* amorphous InGaZnO<sub>4</sub>, O atom (bonded to 3 In; 2.66 Å from the defect) at an O vacancy holding one H (charge +1; as H on metal; the missing O was bonded to 3 In and 1 Ga; nearest metals Ga at 1.9 Å, In at 2.2 Å, In at 2.4 Å, In at 2.6 Å and Ga at 3.6 Å): r2SCAN meta-GGA (remark: such values missed their lab check; a learned potential made the glass) ¹⁷O QCC (C_Q) 5.07 MHz, quadrupolar asymmetry 0.44